Calculated properties

rev-vdW-DF2 predicts that C2H2* → 2 CH* on Al/Rh-terminated RhAl(110) (remark: this method missed its lab check) has an activation energy from the adsorbed reactant of 2.02 eV and an E_a,app (from the gas-phase reactant) of -0.36 eV. r²SCAN+rVV10//rev-vdW-DF2 gives CH3N(C)CHC* → CH3NC* + CHC* on Co(0001) (remark: the same calculation in rev-vdW-DF2 missed its lab check) an activation energy from the adsorbed reactant of 1.22 eV. RPBE//rev-vdW-DF2 predicts that the reaction HCOOH* → HCO* + OH* on Mo(110) precovered with 10.7 F per nm² (1.12 nm² cell) (remark: the layer rearranges into a higher form than its reference, and a lower one may exist; the layer has a lower arrangement that the search missed; the barrier may be too high, as the path starts above the reactants' lowest state) has an activation energy from the adsorbed reactant of 0.65 eV and a reverse E_a relative to isolated adsorbed products of 2.06 eV. RPBE//rev-vdW-DF2 predicts that the surface reaction Al(CH3CH(CH2)CH3)2F(ads) → Al(CH3CH(CH2)CH3)F(ads) + CH3CH(CH2)CH3(ads) on Al3Ta(110) with Al termination has an activation energy from the adsorbed reactant of 0.42 eV and an E_a,app (from the gas-phase reactant) of -0.08 eV.